First-principles data

The O interstitial neighboring an O atom occupying a C lattice site in 4H-silicon carbide in P63mc (4H polytype, charge +1, spin 1/2, on the hexagonal site of C, about Cs symmetry, nucleus: Si with 4 C at 1.86 to 1.89 Å, 2.97 Å from the atom with the most spin, mean of 2 alike) was studied in PBEsol on HSE06 geometries (remark: this charge is never the stable one; the isotropic part lacks core polarization), where its isotropic hyperfine interaction with the ²⁹Si nucleus equals -26.7 MHz and its ²⁹Si dipolar hyperfine coupling T (A∥ = a_iso + 2T) equals -1.15 MHz.
Within DD-PBE0 on HSE06 geometries, the Ru interstitial in Si (silicon) (charge -1, spin 1/2, about D2d symmetry, nucleus: Si with 4 Si at 2.31 to 2.35 Å, 4.75 Å from the atom with the most spin, mean of 4 alike) (remark: the isotropic part lacks core polarization) is found to have an isotropic hyperfine interaction with the ²⁹Si nucleus of 4.29 MHz and a ²⁹Si dipolar hyperfine coupling T (A∥ = a_iso + 2T) of -0.06 MHz.